{"compound": "Pt2ZrAl", "space_group": "P63/mmc", "system": "element: Zr", "method": "r2SCAN, with a core hole", "site-averaged zirconium 3d5/2 XPS binding energy calculated with a core hole [eV]": 179.59, "ΔEB of Zr 3d5/2 (max − min over sites) [eV]": 0.00}